{"formula": "KO₈ScW₂", "sg": "C2/c", "xc": "r²SCAN, harmonic", "r2SCAN frequency of the lowest optical mode at Γ (negative values denote imaginary frequencies) [cm-1]": 56, "ω_max(Γ) (r2SCAN, no LO-TO splitting) [cm-1]": 943, "min. cell-doubling phonon freq. (r2SCAN, imaginary as negative) [cm-1]": 25, "frequency of the most unstable phonon mode from r2SCAN (negative, or 0 if all modes are stable) [cm-1]": 0, "phonon cutoff frequency from r2SCAN [cm-1]": 949, "r²SCAN mean phonon frequency [cm-1]": 379}